Cs2F5MoO [I4mm], -3.6% (001) biaxial strain, out-of-plane dimension fixed by PET-OMat-S+D3(BJ) (machine-learned potential) → E_strained − E_unstrained 6.453 meV/atom, average in-plane stress (σxx + σyy)/2 (tensile > 0) -1.451 GPa